At the ωB97M-V//PBE0-D3(BJ) level, the gas-phase reaction [GaCl2(OH)]2 → 2 GaCl2(OH) (remark: not checked against measurements) shows a dissociation enthalpy at 298 K of 199.9 kJ mol⁻¹, a ΔG (298 K, 1 bar) of 139 kJ mol⁻¹, a ΔG (500 K, 1 bar) of 96 kJ mol⁻¹ and a ΔG (700 K, 1 bar) of 53 kJ mol⁻¹.
At the ωB97M-V//PBE0-D3(BJ) level, the gas-phase reaction [Ca(NMe2)2]2 → 2 Ca(NMe2)2 (remark: not checked against measurements) shows a dissociation enthalpy at 298 K of 270.7 kJ mol⁻¹, a ΔG (298 K, 1 bar) of 214 kJ mol⁻¹, a ΔG (500 K, 1 bar) of 176 kJ mol⁻¹ and a ΔG (700 K, 1 bar) of 138 kJ mol⁻¹.
According to CCSD(T)//PBE0-D3(BJ), the gas-phase reaction [Cu(NH2)]2 → 2 Cu(NH2) (remark: not checked against measurements) has a dissociation enthalpy at 298 K of 257.6 kJ mol⁻¹.
According to ωB97M-V//PBE0-D3(BJ), the gas-phase reaction [NbMe5]2 → 2 NbMe5 (remark: not checked against measurements; the dimer is a loose pair) has a dissociation enthalpy at 298 K of 12.9 kJ mol⁻¹, a ΔG (298 K, 1 bar) of -33 kJ mol⁻¹, a ΔG (500 K, 1 bar) of -69 kJ mol⁻¹ and a ΔG (700 K, 1 bar) of -104 kJ mol⁻¹.
At the r2SCAN+rVV10//PBE0-D3(BJ) level, the gas-phase reaction Mo2O2Cl8 → 2 MoOCl4 (remark: not checked against measurements) shows an enthalpy of dissociation at 298 K of 36.5 kJ mol⁻¹.
At the PBE0-D3(BJ) level, the gas-phase reaction [Cu(iPr-amd)]2 → 2 Cu(iPr-amd) (iPr-amd: N,N'-diisopropylacetamidinato) (remark: not checked against measurements; the functionals disagree widely) shows a dissociation enthalpy at 298 K of 409.6 kJ mol⁻¹ and a ΔrS(298 K, 1 bar) of 248 J/(mol K).
According to r2SCAN-D4//PBE0-D3(BJ), the gas-phase reaction [GaBr3]2 → 2 GaBr3 has a dissociation enthalpy at 298 K of 83.6 kJ mol⁻¹.
At the ωB97M-V//PBE0-D3(BJ) level, the gas-phase reaction [MoEt5]2 → 2 MoEt5 (remark: not checked against measurements; a ground state's spin is unsure; the dimer is a loose pair) shows a dissociation enthalpy at 298 K of 25.2 kJ mol⁻¹, a ΔG (298 K, 1 bar) of -32 kJ mol⁻¹, a ΔG (500 K, 1 bar) of -75 kJ mol⁻¹ and a ΔG (700 K, 1 bar) of -117 kJ mol⁻¹.